r2SCAN meta-GGA gives Pd2B (space group No. 58) a shear modulus G of 49.6 GPa, a Young modulus of 137 GPa, a transverse contraction ratio of 0.38, a crystallographic density Dx of 9.76 g/cc, an inverse volume compressibility of 186 GPa and an elastic anisotropy index Aᵁ of 1.4. Experimentally, it has a density of 9.93 g/cm³ (anti-CaCl2 type, calculated from lattice constants, X-ray).
r2SCAN meta-GGA gives Sn3Ca5 (space group No. 140) a Ca 3d PDOS at EF (states/eV/Ca atom) of 0.17, a Sn 5s PDOS at EF (states/eV/Sn atom) of 0.002 and a Sn 5p PDOS at EF (states/eV/Sn atom) of 0.33.
r2SCAN meta-GGA gives NbV2W (space group P4/mmm) a mean Bader basin volume V_Bader of Nb of 17.5 Å3, a mean Bader basin volume V_Bader of V of 11.5 Å3 and a mean Bader basin volume V_Bader of W of 19.7 Å3.
HSE06 hybrid DFT gives Sr3PtBi2 (space group Pnma) a calculated band gap of 0.21 eV.
r2SCAN meta-GGA gives the 119Sn Mössbauer spectrum of Sn3Sr9N2 (space group No. 164) a site-averaged isomer shift δIS (CaSnO3 or SnO2 reference) of 1.83 mm/s.
r2SCAN meta-GGA gives Rh2MnHf (space group No. 123) a real part of the dielectric constant at a wavelength of 633 nm of 7.6 and an imaginary part of the relative permittivity at 633 nm of 28.
r2SCAN meta-GGA predicts that colquiriite-type GaCaLiF6 has a bulk modulus of 71 GPa.
r2SCAN shifted to the HSE06 gap gives Ag5LiF6 (space group No. 12) a refractive index in the long-wavelength limit of 1.90, an electronic contribution to the dielectric constant of 3.61, a refractive index n (λ = 589 nm) of 1.98, a long-wavelength Δn of 0.032, a refractive-index anisotropy at 589 nm of 0.035 and a photon energy at which the direct absorption coefficient reaches 1 μm⁻¹ of 2.82 eV.